With rev-vdW-DF2, we obtain for SiClF<sub>2</sub> adsorbed on Si-terminated TiSi<sub>2</sub>(111) (Strukturbericht C54) a shortest Si-Ti distance (adsorbate Si, surface Ti) of 2.62 Å, a nearest-neighbor distance from adsorbate Si to surface Si of 2.90 Å, a d<sub>max</sub>(F-Si) within the adsorbate of 1.63 Å and a d(Si–Cl) in the adsorbate of 2.12 Å.